DFT results

Cu2Pt2Co (P-3m1); r2SCAN; volume 13.3 Å³ per atom
Hg3MnSe4 (P-43m), AFM, alternating (001) planes; PBEsol; density 7.339 g/cm³; mean distance to the nearest neighbour 2.547 Å
Ge9Sn (I-4), -0.8% biaxial strain in the (001) plane; r2SCAN; volume 23.7 Å³ per atom
AgCu5P (P4/mmm), -1.2% biaxial strain in the (100) plane; r2SCAN; volume 13.1 Å³ per atom
PbPd2Sc2 (P4/mbm); r²SCAN+SOC; calculated band gap 0.00 eV
TaCo2Si2 (I4/mmm); PET-OMat-S (machine-learned potential) (remark: without LO-TO splitting); highest zone-center phonon 542 cm⁻¹
lead orthogermanate (I4/mmm); HSE06; calculated smallest direct gap 3.386 eV; median energy of the optical transitions 7.161 eV
GaCrZrC (P3m1); MACE-MPA-0 (machine-learned potential); lowest optical phonon at the zone centre (negative if imaginary) 41.17 cm⁻¹
Nb4Ge3 (I4/mmm); PBEsol; volume 16.5 Å³ per atom
PtCoBr6 (C2/m), AFM, alternating (010) planes; HSE06 (remark: doubtful: it includes the strain energy of another functional's geometry); energy relative to the ferromagnetic start -0.07 meV per Co atom
Ag2VPO6 (C2/m); vdW-DF-cx (remark: doubtful: it includes the strain energy of another functional's geometry); formation energy -1.76 eV per atom
gallium vanadate (Cmcm), under uniaxial strain of +1.5% in the [100] direction; HSE06; calculated band gap 4.76 eV